Relaxed structures from a DFT study of an ordered monolayer of the thiol C18H38S (R-SH → RS* + H*, R = octadecyl, H* on a surface anion) on bare β-Ga2O3(010)

They can include metastable forms, forms that only their symmetry keeps from distorting, and reference structures, such as a clean host or a free molecule. Many lattices were held, and may come from another functional. Learned potentials proposed many of the starting structures, and made any amorphous part.

A slab (36 C, 24 Ga, 76 H, 36 O and 2 S atoms), relaxed in rev-vdW-DF2 with the first 20 atoms held:
174
Lattice="2.8843 11.8541 0 -5.7975 0 0 0 0 54" pbc="T T F"
O -4.342 0.069 1.014
O -4.298 3.641 1.036
O -1.664 3.983 1
O -1.263 7.878 1
O 1.372 8.219 1.036
O 1.416 11.791 1.014
Ga -4.383 1.8 1.404
Ga -0.049 4.481 1.366
Ga -2.877 7.38 1.366
Ga 1.456 10.06 1.404
Ga -1.458 0.983 2.488
Ga -2.792 4.064 2.471
Ga -0.135 7.796 2.471
Ga -1.469 10.877 2.488
O 0.099 5.854 2.574
O -3.025 6.006 2.574
O 0.068 2.008 2.723
O -2.979 2.07 2.684
O 0.053 9.79 2.684
O -2.995 9.852 2.723
O -1.489 0.012 4.148
O -4.234 3.882 4.12
O -1.611 4.078 4.068
O -1.304 7.796 4.117
Ga 0.01 4.923 4.192
Ga -2.932 6.943 4.219
O 1.308 7.988 4.179
O -1.438 11.813 4.161
Ga -4.48 1.878 4.29
Ga 1.562 9.959 4.282
Ga -2.809 4.003 5.552
Ga -1.498 1.031 5.704
O -3.035 2.071 5.657
O 0.08 5.943 5.716
Ga -0.15 7.842 5.664
O 0.114 9.784 5.733
Ga -1.444 10.85 5.744
O 0.106 1.937 5.786
O -2.974 5.926 5.753
O -3.038 9.906 5.827
O -1.556 3.989 7.093
O -4.307 3.848 7.151
O -4.298 0.024 7.316
O -1.531 0.055 7.305
Ga -0.01 4.936 7.258
O -1.319 7.748 7.269
Ga 1.554 9.984 7.349
Ga -2.929 6.866 7.376
O 1.374 7.966 7.386
Ga -4.675 1.906 7.468
Ga -2.854 4.034 8.426
O 0.152 9.753 8.62
O -3.067 2.268 8.779
Ga -0.152 7.859 8.767
Ga -1.601 1.105 8.874
O -3.059 5.777 8.908
O 0.153 5.866 8.868
Ga -1.209 10.948 8.91
O 0.008 1.901 8.984
O -2.907 10.154 8.96
H 1.147 5.803 9.107
H -2.989 9.479 9.67
H -1.784 5.994 10.611
S 0.103 11.799 10.618
H -4.398 1.734 10.826
S -0.739 8.143 10.932
C -3.639 1.319 11.508
C -1.444 6.543 11.496
H -2.874 2.091 11.698
H -3.838 5.106 11.827
H 2.691 11.825 11.847
H -0.644 5.965 11.984
H -3.321 7.494 11.998
C -2.612 6.773 12.448
H -1.939 10.607 12.392
C -2.414 11.567 12.673
C -4.238 0.81 12.815
C -3.36 5.474 12.757
H 0.096 4.051 13.135
H -2.643 4.689 13.069
H 0.897 10.351 13.084
H -4.703 1.688 13.301
H -2.25 7.232 13.388
H -3.437 0.467 13.495
H 0.7 6.48 13.556
C 1.373 5.649 13.841
H 2.094 9.288 13.82
C 1.569 10.253 13.958
C 2.584 11.397 13.968
C 0.557 4.383 14.089
H -0.83 0.492 14.183
H -1.803 2.946 14.424
H -4.556 3.569 14.394
H -0.996 9.228 14.401
H -3.938 5.964 14.784
H -2.509 11.251 14.812
H -1.215 5.363 14.854
C -0.531 4.543 15.149
H 0.165 8.125 15.146
C 0.739 10.211 15.244
C -0.322 9.11 15.273
C -1.336 3.264 15.38
H 0.244 11.192 15.387
H -3.699 1.82 15.717
H -0.647 2.446 15.664
H -2.891 8.121 15.753
H -0.069 4.863 16.104
H 1.416 10.091 16.113
H -3.102 4.23 16.176
C -2.417 3.405 16.45
H -1.721 7.023 16.495
C -2.208 8.01 16.617
C -1.145 9.109 16.564
C -3.225 2.125 16.671
H -1.634 10.095 16.686
H -2.538 1.3 16.943
H -5.599 0.694 17.02
H 1.034 7.017 17.088
H -1.945 3.709 17.405
H -0.463 9.001 17.43
H -4.981 3.098 17.478
C -4.299 2.268 17.748
H -3.596 5.926 17.844
C -3.027 8.013 17.909
C -5.115 0.994 17.971
C -4.087 6.912 17.96
H -3.517 8.999 18.029
H -4.432 0.164 18.237
H 1.199 11.42 18.344
H -0.846 5.905 18.409
H -3.821 2.569 18.701
H -1.067 1.972 18.785
H -2.346 7.908 18.776
C -0.384 1.143 19.056
H 0.332 4.821 19.159
C 0.879 6.912 19.244
C -0.172 5.8 19.282
C 1.683 11.727 19.292
H 0.378 7.893 19.358
H 2.365 10.899 19.567
H -2.69 4.724 19.708
H -0.702 10.321 19.682
H 0.1 1.45 20.004
H -2.946 0.864 20.094
H 1.553 6.812 20.117
C -2.267 0.036 20.375
H -1.498 3.672 20.482
C -2.028 4.638 20.592
C -1.009 5.779 20.563
C -0.206 10.626 20.625
H -1.536 6.745 20.674
H -4.584 3.614 20.947
H 0.473 9.794 20.894
H -2.587 9.236 21.011
H -1.782 0.352 21.32
H -0.337 5.696 21.439
H -1.937 11.628 21.46
H -3.415 2.508 21.674
C -1.261 10.79 21.721
C -3.93 3.474 21.828
C -2.887 4.593 21.858
H -3.396 5.568 21.995
C -2.089 9.525 21.956
H -1.408 8.691 22.209
H -2.234 4.463 22.742
H -0.765 11.083 22.666
H 1.964 10.505 22.828
H 0.261 2.593 23.024
C -4.784 3.396 23.093
C -3.133 9.686 23.06
H 2.07 8.768 23.196
H 0.477 4.343 23.271
H -4.162 3.196 23.98
H -2.656 9.924 24.024

A slab (36 C, 24 Ga, 76 H, 36 O and 2 S atoms), relaxed in rev-vdW-DF2 with the first 20 atoms held:
174
Lattice="2.8843 11.8541 0 -5.7975 0 0 0 0 54" pbc="T T F"
O -4.342 0.069 1.014
O -4.298 3.641 1.036
O -1.664 3.983 1
O -1.263 7.878 1
O 1.372 8.219 1.036
O 1.416 11.791 1.014
Ga -4.383 1.8 1.404
Ga -0.049 4.481 1.366
Ga -2.877 7.38 1.366
Ga 1.456 10.06 1.404
Ga -1.458 0.983 2.488
Ga -2.792 4.064 2.471
Ga -0.135 7.796 2.471
Ga -1.469 10.877 2.488
O 0.099 5.854 2.574
O -3.025 6.006 2.574
O 0.068 2.008 2.723
O -2.979 2.07 2.684
O 0.053 9.79 2.684
O -2.995 9.852 2.723
O -1.469 0.017 4.142
O -1.645 4.105 4.125
O -1.301 7.776 4.111
O 1.287 7.961 4.148
O -1.416 11.835 4.148
Ga -4.47 1.91 4.236
O -4.23 3.898 4.16
Ga -0.003 4.931 4.222
Ga -2.937 6.943 4.21
Ga 1.541 9.944 4.239
Ga -1.442 1.017 5.71
O -3.012 2.064 5.655
Ga -2.797 4.074 5.69
Ga -0.163 7.815 5.668
O -2.965 9.808 5.674
O 0.137 9.758 5.713
Ga -1.403 10.821 5.71
O 0.112 2.006 5.754
O 0.042 5.909 5.782
O -2.981 5.998 5.787
Ga -4.319 1.898 7.15
O -4.489 0.005 7.234
O -1.585 3.953 7.234
Ga 1.754 9.94 7.217
O 1.192 11.773 7.191
O -4.226 3.841 7.253
O -1.346 7.892 7.295
O 1.26 8.041 7.346
Ga 0.013 4.858 7.353
Ga -2.954 6.987 7.368
O -3.171 2.018 8.664
Ga -0.122 7.628 8.726
Ga -2.664 3.881 8.819
O -3.178 9.899 8.844
Ga -1.976 0.64 8.945
O 0.151 5.83 8.885
O -3.087 5.891 8.85
Ga -2.155 11.4 9.018
H -4.092 5.871 9.088
O -0.286 0.976 9.51
O -0.409 11.378 9.785
H -0.16 10.46 10.149
H -2.368 7.747 10.484
S -0.071 8.575 10.738
S -1.902 4.078 10.901
H -4.188 1.939 11.069
H -1.643 1.692 11.294
C -1.809 8.206 11.311
H -2.282 9.178 11.525
C -2.211 2.505 11.777
H -3.693 6.405 11.949
C -3.667 2.126 12.024
H -5.636 0.098 12.233
H -1.192 6.4 12.308
H -3.14 0.073 12.472
H -4.192 2.973 12.502
C -1.811 7.287 12.526
H -1.706 2.671 12.747
C -3.738 0.889 12.923
C -3.237 6.833 12.861
H -3.86 7.705 13.138
C -5.154 0.382 13.19
H 0.667 4.892 13.267
H -1.35 7.798 13.392
H 1.627 10.164 13.549
H 0.028 1.206 13.601
H -2.631 4.935 13.682
H -1.67 10.233 13.763
H -3.252 1.118 13.893
C -3.288 5.779 13.966
C 1.098 5.251 14.223
C -2.292 11.059 14.163
C 2.104 10.54 14.478
H -0.805 3.26 14.569
H 0.444 6.081 14.554
H 1.471 11.382 14.822
H -4.097 3.29 14.916
H -2.868 6.191 14.906
H 0.239 8.524 14.934
H -1.801 11.368 15.108
H -3.052 8.604 15.209
C -4.744 4.124 15.256
C -0.355 3.594 15.524
C 2.101 9.441 15.539
H -2.27 1.594 15.862
H -0.999 4.42 15.883
C 0.705 8.912 15.862
H 0.237 1.611 16.16
H -4.3 4.478 16.208
H 0.061 9.75 16.195
H -1.161 6.912 16.304
C -0.394 2.443 16.529
H -3.229 9.831 16.465
H 1.351 6.979 16.593
C -1.804 1.926 16.812
C 0.704 7.814 16.924
H -2.434 2.759 17.18
C -0.692 7.279 17.239
H -0.842 11.783 17.175
H 1.666 11.795 17.446
H 0.071 2.773 17.48
H -1.336 8.109 17.591
H -2.561 5.262 17.652
C -1.841 0.777 17.82
H -0.052 5.327 17.923
H 1.167 8.201 17.853
C -3.251 0.267 18.117
C -0.693 6.158 18.276
H -3.875 1.105 18.484
H -2.282 10.119 18.519
C -2.09 5.624 18.589
H -1.366 1.107 18.765
H 0.224 10.142 18.767
H -2.732 6.454 18.945
H -3.953 3.596 18.981
C -0.396 10.983 19.137
H -0.222 6.523 19.21
H -1.449 3.671 19.267
C -1.803 10.475 19.453
C -2.094 4.498 19.622
H -2.427 11.318 19.807
C -3.493 3.96 19.922
H -3.707 8.489 19.87
H -1.197 8.513 20.135
H 0.088 11.322 20.075
H 0.423 1.954 20.32
H -4.14 4.788 20.27
C -1.824 9.353 20.492
H -2.864 2.003 20.6
H -1.63 4.86 20.562
C -3.229 8.84 20.807
C -3.503 2.834 20.956
H 0.661 6.87 21.185
H 1.942 9.679 21.167
C -4.904 2.303 21.261
H -1.347 9.711 21.426
H -2.634 6.868 21.478
H -1.013 0.289 21.638
H 0.256 3.133 21.624
C -3.258 7.71 21.837
H -4.281 0.34 21.916
H -3.034 3.193 21.893
C 1.126 7.204 22.131
C -4.92 1.165 22.282
H 0.506 8.046 22.491
C -0.531 0.642 22.565
H -4.107 5.207 22.806
H -2.788 8.057 22.778
H -1.172 1.435 22.985
C 1.087 6.064 23.148
H -4.455 1.514 23.223
H 0.059 5.705 23.314
H 2.363 11.657 23.278
H 1.491 6.386 24.122

A slab (36 C, 24 Ga, 76 H, 36 O and 2 S atoms), relaxed in rev-vdW-DF2 with the first 20 atoms held:
174
Lattice="2.8843 11.8541 0 -5.7975 0 0 0 0 54" pbc="T T F"
O -4.342 0.069 1.014
O -4.298 3.641 1.036
O -1.664 3.983 1
O -1.263 7.878 1
O 1.372 8.219 1.036
O 1.416 11.791 1.014
Ga -4.383 1.8 1.404
Ga -0.049 4.481 1.366
Ga -2.877 7.38 1.366
Ga 1.456 10.06 1.404
Ga -1.458 0.983 2.488
Ga -2.792 4.064 2.471
Ga -0.135 7.796 2.471
Ga -1.469 10.877 2.488
O 0.099 5.854 2.574
O -3.025 6.006 2.574
O 0.068 2.008 2.723
O -2.979 2.07 2.684
O 0.053 9.79 2.684
O -2.995 9.852 2.723
O -1.626 4.054 4.111
O -1.321 7.788 4.065
O 1.306 7.985 4.122
O -1.489 0.05 4.162
O -4.238 3.865 4.176
Ga 0 4.909 4.212
Ga -2.941 6.938 4.191
O -1.437 11.848 4.152
Ga -4.491 1.9 4.293
Ga 1.552 9.986 4.287
Ga -0.125 7.856 5.549
Ga -1.478 1.018 5.743
Ga -2.782 4.009 5.661
O -3.009 5.907 5.706
O 0.048 5.932 5.739
O 0.104 9.798 5.669
Ga -1.435 10.85 5.72
O 0.12 1.947 5.842
O -3.041 2.07 5.754
O -3.039 9.937 5.788
O -1.395 7.858 7.079
O 1.354 7.991 7.131
O -1.577 4.087 7.229
Ga -2.94 6.913 7.25
O -1.406 11.826 7.334
O 1.341 11.839 7.312
Ga -4.49 1.901 7.402
O -4.272 3.887 7.373
Ga 0.028 4.982 7.352
Ga 1.694 9.943 7.437
Ga -0.101 7.793 8.414
O -3.094 2.153 8.741
O 0.101 9.567 8.732
Ga -2.661 4.021 8.772
O -3.12 5.97 8.849
Ga -1.743 0.894 8.907
O 0.104 6.057 8.898
Ga -1.375 10.711 8.858
O -0.056 1.725 8.986
O -2.989 9.935 8.958
H -4.119 6.021 9.082
H -0.126 2.517 9.592
S -0.171 11.799 10.607
S -1.405 4.154 10.704
H 1.406 9.968 10.776
H -0.804 8.862 11.163
H -2.676 2.186 11.29
C 0.676 10.412 11.47
H -4.146 4.361 11.611
C -2.393 3.097 11.826
H -5.005 2.116 11.955
C -0.329 9.399 12.007
H 1.211 10.904 12.302
C -3.66 3.742 12.389
H -0.879 6.655 12.486
H 1.224 7.952 12.475
H -1.148 9.918 12.539
H -1.71 2.792 12.635
C -4.659 2.672 12.849
C 0.327 8.391 12.955
H -2.395 11.848 13.148
H -3.406 4.43 13.216
H 0.246 3.17 13.265
C -0.627 7.271 13.371
H -3.162 1.247 13.527
H -1.581 7.712 13.722
C -4.127 1.668 13.871
H -1.186 4.635 13.913
H 0.687 8.927 13.855
C -5.092 0.508 14.114
H 0.923 5.972 14.142
H -0.277 0.898 14.446
H -2.762 9.62 14.418
C -0.055 6.377 14.47
H -3.912 2.181 14.828
C -0.984 5.221 14.829
H -0.692 10.986 14.815
H -1.966 5.622 15.149
C -1.687 11.356 15.138
H -1.501 2.542 15.228
H 0.153 6.983 15.374
C -2.615 10.167 15.37
H 0.563 3.929 15.62
H 2.18 10.534 15.668
H -3.148 7.448 15.753
C -0.441 4.293 15.914
H -4.398 0.02 16.102
H -1.088 8.841 16.136
C -1.357 3.099 16.174
C -2.091 9.207 16.436
H -1.881 0.389 16.52
H -2.363 3.465 16.46
C -3.008 8.015 16.693
H -0.293 4.86 16.853
H 0.167 1.785 16.972
H 1.783 8.38 16.978
H -3.518 5.31 17.097
C -0.845 2.143 17.249
H -1.938 9.761 17.382
C -1.763 0.942 17.472
H -1.472 6.725 17.501
H -2.777 1.301 17.737
C -2.483 7.081 17.781
H 0.605 10.07 17.845
C -3.39 5.881 18.037
H -0.718 2.691 18.202
H 1.394 6.239 18.31
H 2.637 11.492 18.293
H -3.902 3.179 18.432
C 1.621 11.846 18.557
H -2.352 7.65 18.721
C 0.712 10.64 18.789
H -1.862 4.589 18.864
H -0.307 10.991 19.046
C -2.876 4.948 19.132
H 0.201 7.925 19.228
C -3.792 3.751 19.374
H -1.149 0.549 19.507
H 0.989 4.114 19.625
H 2.239 9.361 19.628
H -4.288 1.038 19.748
C 1.223 9.715 19.892
H -2.754 5.516 20.074
H -2.283 2.464 20.244
C 0.324 8.511 20.159
H -0.691 8.863 20.431
C -3.306 2.818 20.482
H -0.21 5.825 20.644
C -4.223 1.615 20.691
H 1.341 10.295 20.827
H -5.251 1.973 20.895
H -3.939 7.227 20.981
H -1.888 10.796 21.029
C 0.856 7.601 21.266
H -3.218 3.384 21.428
H -2.75 0.333 21.627
C -0.063 6.419 21.568
C -3.782 0.687 21.822
H -1.067 6.799 21.846
H -0.577 3.697 22.03
C -1.821 11.335 21.993
H 1.006 8.195 22.189
H -2.846 11.694 22.208
H -4.33 5.148 22.408
C 0.456 5.505 22.678
H -3.735 1.256 22.77
C -0.461 4.311 22.939
H -0.352 10.006 22.903
C -1.375 10.37 23.09
H -1.468 4.644 23.242
H -2.037 9.491 23.152
H 0.579 6.094 23.605
H -0.069 3.66 23.736
H -1.376 10.86 24.077

A slab (18 C, 24 Ga, 38 H, 36 O and 1 S atoms), relaxed in rev-vdW-DF2 with the first 20 atoms held:
117
Lattice="2.8843 11.8541 0 -5.7975 0 0 0 0 54" pbc="T T F"
O -4.342 0.069 1.014
O -4.298 3.641 1.036
O -1.664 3.983 1
O -1.263 7.878 1
O 1.372 8.219 1.036
O 1.416 11.791 1.014
Ga -4.383 1.8 1.404
Ga -0.049 4.481 1.366
Ga -2.877 7.38 1.366
Ga 1.456 10.06 1.404
Ga -1.458 0.983 2.488
Ga -2.792 4.064 2.471
Ga -0.135 7.796 2.471
Ga -1.469 10.877 2.488
O 0.099 5.854 2.574
O -3.025 6.006 2.574
O 0.068 2.008 2.723
O -2.979 2.07 2.684
O 0.053 9.79 2.684
O -2.995 9.852 2.723
O -1.477 0.015 4.147
O -4.221 3.887 4.13
O -1.611 4.078 4.075
O -1.296 7.795 4.119
Ga -4.479 1.879 4.228
Ga 0.015 4.935 4.209
Ga -2.93 6.953 4.23
O 1.297 7.979 4.171
O -1.414 11.812 4.164
Ga 1.559 9.949 4.26
Ga -2.79 4.06 5.576
Ga -1.46 1.002 5.726
O -3.035 2.044 5.651
O 0.104 1.968 5.733
Ga -0.166 7.828 5.693
O -2.971 9.864 5.728
O 0.046 5.92 5.752
O -2.959 5.977 5.792
O 0.155 9.773 5.771
Ga -1.392 10.837 5.76
Ga -4.351 1.911 7.142
O -4.3 3.845 7.127
O -1.587 3.849 7.106
O -4.459 0.043 7.298
Ga -0.065 4.879 7.312
O -1.301 7.872 7.319
Ga 1.744 9.94 7.279
O 1.181 11.819 7.253
O 1.337 8.006 7.388
Ga -2.895 6.905 7.455
Ga -2.892 4.055 8.485
Ga -0.029 7.508 8.742
O -3.196 2.211 8.757
O 0.059 5.705 8.888
O -2.888 5.799 8.905
O -3.198 9.983 8.913
Ga -2.003 0.772 8.98
Ga -2.194 11.49 9.086
O -0.299 1.119 9.501
O -0.437 11.527 9.862
H -0.171 10.594 10.164
H -2.414 8.254 10.556
S 0.001 8.619 10.672
H -1.229 5.969 10.806
H -2.626 4.054 11.144
H -3.727 6.322 11.235
C -1.642 8.021 11.307
H -4.097 1.906 11.542
H 0.694 4.189 11.547
C -1.619 6.539 11.666
C -3.01 5.999 12.01
H -0.722 2.052 12.133
C -3.028 4.473 12.096
H -1.839 8.655 12.188
H -2.579 11.627 12.176
C -4.414 3.886 12.359
C -4.412 2.362 12.5
H -0.916 6.369 12.501
H 0.797 11.785 12.806
C 0.027 1.791 12.905
H -2.32 4.127 12.874
H -3.363 6.425 12.968
H 1.853 9.518 12.993
C 0.031 0.276 13.117
H -3.653 2.069 13.251
H 0.979 4.337 13.287
C 1.564 11.582 13.58
H -0.552 9.79 13.698
H -0.305 2.279 13.844
H 0.543 7.52 13.806
H -4.993 0.014 13.865
C 1.58 10.087 13.903
C 0.244 9.563 14.434
H -1.642 0.288 14.48
H -1.878 7.758 14.485
H -0.74 5.49 14.555
H 2.374 9.884 14.648
C 0.252 8.061 14.727
H -2.096 3.452 15.102
H -3.196 5.732 15.105
C -1.09 7.517 15.224
H -0.03 10.118 15.353
H -3.556 1.362 15.542
H -4.562 3.682 15.544
C -1.084 6.006 15.472
H 1.039 7.837 15.473
C -2.451 5.444 15.87
C -2.472 3.922 16.032
H -1.379 8.042 16.155
C -3.865 3.368 16.342
H -0.338 5.761 16.253
C -3.895 1.845 16.474
H -4.91 1.475 16.69
H -1.766 3.622 16.831
H -2.786 5.919 16.812
H -3.231 1.502 17.285
H -4.242 3.83 17.273

A slab (18 C, 24 Ga, 38 H, 36 O and 1 S atoms), relaxed in rev-vdW-DF2 with the first 20 atoms held:
117
Lattice="2.8843 11.8541 0 -5.7975 0 0 0 0 54" pbc="T T F"
O -4.342 0.069 1.014
O -4.298 3.641 1.036
O -1.664 3.983 1
O -1.263 7.878 1
O 1.372 8.219 1.036
O 1.416 11.791 1.014
Ga -4.383 1.8 1.404
Ga -0.049 4.481 1.366
Ga -2.877 7.38 1.366
Ga 1.456 10.06 1.404
Ga -1.458 0.983 2.488
Ga -2.792 4.064 2.471
Ga -0.135 7.796 2.471
Ga -1.469 10.877 2.488
O 0.099 5.854 2.574
O -3.025 6.006 2.574
O 0.068 2.008 2.723
O -2.979 2.07 2.684
O 0.053 9.79 2.684
O -2.995 9.852 2.723
O -1.629 4.071 4.117
O -1.318 7.776 4.076
O 1.296 7.974 4.137
O -1.452 11.847 4.146
O -1.515 0.043 4.158
O -4.226 3.884 4.17
Ga 0.005 4.91 4.23
Ga -2.943 6.918 4.211
Ga 1.551 9.979 4.233
Ga -4.485 1.915 4.267
Ga -0.14 7.803 5.577
Ga -1.546 1.024 5.746
O 0.034 1.997 5.728
Ga -2.754 4.022 5.693
O 0.101 9.816 5.658
O -3.039 9.9 5.744
Ga -1.472 10.864 5.724
O -3.085 2.09 5.754
O -2.978 5.93 5.754
O 0.043 5.887 5.795
O -1.355 8.001 7.098
O 1.364 8.018 7.144
Ga 1.422 9.95 7.161
O -4.158 0.058 7.257
Ga -4.727 1.927 7.308
O -1.589 3.982 7.301
Ga -2.877 6.974 7.309
O 1.463 11.821 7.285
O -4.244 3.833 7.417
Ga 0.005 4.959 7.455
Ga -0.064 7.802 8.483
Ga -2.804 4.339 8.744
O 0.21 9.646 8.758
O 0.16 1.872 8.916
O -2.963 6.136 8.88
O -0.034 6.06 8.912
Ga -1.012 11.058 8.957
Ga -0.837 0.362 9.075
O -2.74 10.7 9.413
O -2.599 0.316 9.857
H -2.885 1.243 10.155
H 0.605 3.605 10.543
S -2.789 3.243 10.679
H -4.013 5.894 10.843
H -0.711 5.55 11.199
H 0.461 7.815 11.248
C -4.434 3.836 11.307
H -2.043 7.728 11.403
C -4.418 5.312 11.687
H -0.959 9.988 11.689
H 2.331 9.852 11.937
C -0.021 5.844 12.007
C -0.033 7.368 12.141
H -5.315 0.25 12.221
H -4.637 3.186 12.175
C -1.433 7.962 12.3
H -3.734 5.471 12.54
C -1.427 9.47 12.551
H -1.987 0.081 12.696
C -2.816 10.052 12.809
H -0.409 5.388 12.938
H -0.929 2.329 13.033
H 0.6 7.678 12.995
H -1.943 7.458 13.145
C -2.805 11.552 13.109
H -0.771 9.69 13.416
C -1.262 0.244 13.517
H -3.366 2.049 13.619
H -3.27 9.52 13.67
C -1.247 1.723 13.904
H -2.248 4.303 13.875
H -2.08 11.757 13.921
C -2.602 2.238 14.398
H -4.703 4.072 14.413
H 1.247 11.505 14.375
H -0.485 1.888 14.691
H -3.526 6.316 14.664
C -2.593 3.726 14.755
H -0.217 6.099 15.02
C -3.954 4.265 15.205
H -2.92 1.647 15.28
H 0.947 8.353 15.262
H -1.553 8.159 15.397
H -1.843 3.909 15.549
C -3.943 5.762 15.528
H -0.494 10.45 15.704
C 0.471 6.326 15.857
H -4.301 3.699 16.091
C 0.458 7.835 16.112
C -0.953 8.4 16.294
H -3.25 5.954 16.37
C -0.976 9.909 16.535
H -2.006 10.289 16.627
H 0.056 5.8 16.739
H 1.071 8.069 17.003
H -1.448 7.881 17.136
H -0.436 10.173 17.459

A slab (18 C, 24 Ga, 38 H, 36 O and 1 S atoms), relaxed in rev-vdW-DF2 with the first 20 atoms held:
117
Lattice="2.8843 11.8541 0 -5.7975 0 0 0 0 54" pbc="T T F"
O -4.342 0.069 1.014
O -4.298 3.641 1.036
O -1.664 3.983 1
O -1.263 7.878 1
O 1.372 8.219 1.036
O 1.416 11.791 1.014
Ga -4.383 1.8 1.404
Ga -0.049 4.481 1.366
Ga -2.877 7.38 1.366
Ga 1.456 10.06 1.404
Ga -1.458 0.983 2.488
Ga -2.792 4.064 2.471
Ga -0.135 7.796 2.471
Ga -1.469 10.877 2.488
O 0.099 5.854 2.574
O -3.025 6.006 2.574
O 0.068 2.008 2.723
O -2.979 2.07 2.684
O 0.053 9.79 2.684
O -2.995 9.852 2.723
O -4.244 3.87 4.148
O -1.613 4.062 4.073
O -1.336 7.818 4.069
O -1.499 0.025 4.15
Ga 0.004 4.924 4.219
Ga -2.948 6.934 4.214
O 1.297 7.996 4.15
O -1.43 11.819 4.157
Ga -4.489 1.88 4.299
Ga 1.568 9.978 4.268
Ga -2.799 3.996 5.577
Ga -0.163 7.853 5.567
Ga -1.511 1.006 5.73
O -3.051 2.052 5.697
O -2.978 5.921 5.738
O 0.042 5.956 5.739
O 0.127 9.807 5.742
Ga -1.436 10.868 5.746
O 0.118 1.859 5.822
O -3.04 9.96 5.8
O -1.564 3.972 7.105
O -1.367 7.923 7.131
O -4.352 3.878 7.185
O 1.43 7.996 7.218
O -1.584 0.004 7.346
Ga 1.571 9.959 7.327
Ga -0.045 4.993 7.364
Ga -2.876 6.86 7.362
O -1.408 11.81 7.378
Ga -4.651 1.907 7.489
Ga -2.895 4.127 8.44
Ga -0.036 7.727 8.455
O -3.083 2.305 8.747
Ga -1.639 1.145 8.858
O -2.908 5.871 8.903
O 0.004 5.992 8.904
O 0.191 9.542 8.853
O -2.885 10.021 8.938
Ga -1.174 10.826 8.929
O -0.009 1.875 8.982
H -3.335 9.749 9.762
H -4.554 1.639 10.598
H -4.189 3.862 10.583
S 0.054 11.817 10.643
H -2.039 2.602 11.186
H -0.354 5.21 11.217
C -3.815 1.35 11.362
C -3.743 3.863 11.598
H -3.05 4.721 11.629
C -2.965 2.554 11.789
H -2.237 6.793 11.833
H 0.819 6.202 12.063
H -4.334 0.893 12.218
C 0.114 5.359 12.208
H 1.633 8.42 12.5
H 0.233 3.231 12.608
C 0.911 4.108 12.584
H -1.067 7.84 12.651
H -2.633 2.446 12.838
C -1.757 6.987 12.813
C -0.945 5.758 13.232
H -0.249 10.02 13.212
H -2.959 9.466 13.271
H -1.634 4.909 13.404
C -3.64 8.612 13.459
H -4.476 4.21 13.61
C -2.817 7.381 13.842
H -2.128 11.582 13.914
H -3.502 6.525 14.006
H 0.951 11.082 13.95
H -0.463 5.954 14.211
C 0.286 10.22 14.161
H -1.032 1.37 14.527
C 1.134 9.002 14.528
H -3.8 0.818 14.607
H 0.467 8.14 14.723
H -2.326 7.564 14.819
C -1.58 11.819 14.848
H -2.873 3.019 15.111
H 0.171 2.454 15.235
C -0.726 10.613 15.24
C -0.507 1.612 15.474
H 1.663 9.197 15.481
H -1.385 9.751 15.456
H -1.672 4.108 15.806
C -5.474 0.403 15.909
C -2.355 3.275 16.055
H 2.533 11.412 16.147
H -0.191 10.833 16.184
C -1.531 2.071 16.514
H -3.975 4.591 16.713
H -4.94 0.641 16.849
H -2.211 1.232 16.758
C -3.38 3.741 17.087
H -4.08 2.929 17.345
H -1.008 2.324 17.457
H -2.887 4.061 18.019
